| compound | symmetry | method | result |
|---|---|---|---|
| LiBi2AsTe2 | P-3m1, #164 | G₀W₀@HSE06 with spin-orbit coupling | signed inversion gap at the G0W0 level (negative when bands are inverted) -0.25 eV; G₀W₀ margin of the topological class 0.24 eV; lasting inversion energy E_inv at the G_0W_0 level -0.24 eV |
| Ga3Te4I | C2, #5 | r2SCAN+rVV10 | mean atomic volume 32.7 Å^3/atom |